amorphous SiO₂ slab bearing 4.1 OH per square nanometer of surface, band of the O-H stretch of hydrogen-bonded OH bonded to Ru and Si (one mode per cell) at the reacting site before the step O-H* + O-Ru(C5H5)* → (O)2Ru* + CpH (earlier: RuCp2 binds at O-H and loses Cp as CpH), in-plane cell area of 1.5 nm² by PBEsol (remark: such values missed their lab check in r2SCAN+rVV10; one small patch, and a learned potential made the glass) → band position (harmonic approximation) 2921 cm-1
LaAlO₃ (amorphous), reaction Al-O + H2 → Al-H + H-O of one molecule with one Al-O bond, single typical site, bond length 1.78 Å, target Al coordination: 4 O, leaving O coordination: 2 Al and 1 La, angles to the bond at O: 114°, 122° by r2SCAN+rVV10 (remark: a learned potential made the glass) → zero-point energy correction to the pre-reaction complex energy (relative to the free gas and the empty glass) 0.14 eV
decomposition of surface-bound CH₃CH₂I to surface-bound CH₃CHI and H on Ir(111) with 7.8 coadsorbed CO per nm², in-plane cell area 1.03 nm² by RPBE//rev-vdW-DF2 (remark: the barrier may be too high, as the path starts above the reactants' lowest state; the layer rearranges into a higher form than its reference, and a lower one may exist) → ETS relative to the gas-phase reactant 2.76 eV, difference in gas-referenced transition-state energy between the covered and clean surfaces (covered − clean) 1.93 eV
reaction SiH* → H* + Si* on Si-terminated Mo3Si(110) precovered with 8.9 C per nm², in-plane cell area 1.35 nm² by rev-vdW-DF2 (remark: not checked against measurements; the surface itself rearranges; the layer rearranges into a higher form than its reference, and a lower one may exist; an adsorbed atom has sunk below the surface; an adsorbed state may be short-lived; may include a further rebuilding of the surface) → reaction energy at infinite separation of the adsorbed species -0.35 eV
La₂Si₂O₇ (amorphous), based on 5 structures with 110 atoms each by PBE0-D3(BJ) on r2SCAN+rVV10 geometries (remark: a learned potential made the glass) → computed median zone-centre band gap, inclusive of band-tail states 6.59 eV
hexagonal Ta₂AlC (P6₃/mmc), Fᵢ diffusion, highest-D direction, (001) in-plane, exposed to HF and H₂ each at 1 bar, Henrian behavior and no compound precipitation assumed by PBEsol + harmonic transition-state theory on rescaled r2SCAN geometries and vibrations (remark: not checked against measurements; one saddle of the network is mostly a move of host atoms, with an assumed prefactor) → base-10 logarithm of the permeability in atoms per meter per second at 100 °C -9.9, base-10 logarithm of the permeability in atoms per meter per second at 400 °C 2.4, base-10 logarithm of the permeability in atoms per meter per second at 800 °C 8.2
wurtzite gallium nitride (P6₃mc), defect pair of the Ga vacancy and a F interstitial defect, spin magnetic moments of 1 and 2 μB in charge states +1 and 0, respectively by r2SCAN (remark: the spin is unsure; may be a broken-symmetry spin state; the same atoms are lower as another defect; such values missed their lab check) → energy released on relaxing charge state +1 from the equilibrium geometry of charge state 0 to its own 0.34 eV, SHR in charge state +1, from the geometry of charge state 0 7.8, effective phonon frequency ħΩ for charge state +1 in the +1/0 configuration coordinate diagram 32 meV, energy released on relaxing charge state 0 from the equilibrium geometry of charge state +1 to its own 0.33 eV, SHR in charge state 0, from the geometry of charge state +1 7.6, effective phonon frequency ħΩ for charge state 0 in the +1/0 configuration coordinate diagram 31 meV
amorphous AlOF, ligand transfer F* + AlH(CH3)2 → H* + AlF(CH3)2, which hands H to a top Al atom (originally bonded to 4 F and 2 O), 1.39 nm² cell by HSE06-D3(BJ)//r2SCAN+rVV10 (remark: not checked against measurements; one site of one small amorphous model; the ligand ends on another atom; the starting site has a lower form) → E(separated products) − E(most strongly bound state found) 2.25 eV
amorphous indium-gallium oxide (2:1 In:Ga), O atom (neighbours In at 2.09 Å (which has 6 O), In at 2.19 Å (6 O), In at 2.20 Å (6 O), In at 2.30 Å (5 O); 2.88 Å from the defect) at an O vacancy (charge +2; the missing O was bonded to 4 In; nearest metals In at 1.8 Å, In at 2.3 Å, In at 2.5 Å, In at 2.8 Å and Ga at 3.5 Å) by HSE06 ΔSCF on r2SCAN geometries (remark: not checked against measurements; a learned potential made the glass; includes a lasting rearrangement of the glass; without the cell's charged background, about 0.2 eV higher per unit of positive charge) → O 1s chemical shift in binding energy, referenced to the average of all O sites in the defect-free film 0.28 eV
Al-O bond breaking by acid hydrolysis (H₃O⁺, aqueous) in the Al(OH)F(H₂O)-OAl(OH)₂(H₂O) cluster model of Al₂O₃, 3 more waters included explicitly, 1 mol dm⁻³ etchant, proceeds by hydrolysis by ωB97M-V/SMD//B3LYP-D4 (remark: this method missed its lab check; includes the metal's uptake of water; the metal may hold too few waters; forms with a further bridge, which can be much lower, were left out) → ΔE_elec of the product complex vs. separated reactants -124.5 kJ mol⁻¹
gas-phase reaction WOF₄ + H₂O₂ → WO(OOH)F₃ + HF by ωB97X-D3(BJ) → first reactant's reacting W–F bond length 1.85 Å, Mayer bond index for the W-F bond that reacts in the first reactant 1.02, Hirshfeld charge q_W in reactant 1 1.01 e, separation between the H and O atoms of the second reactant's reacting bond 0.97 Å, Mayer bond index for the H-O bond that reacts in the second reactant 0.98
diffusion of the interstitial O along the coincidence interface of RuAl(110) with Ti(0001), matched at 10:18 surface cells, rotated by 5.3°, Ti strained by -2.2% and -4.2% by PBEsol (remark: the same calculation in r2SCAN missed its lab check; an idealized interface; the defect probably lies lower away from the interface) → energy of the defect at the boundary minus that of the same defect in bulk RuAl -3.08 eV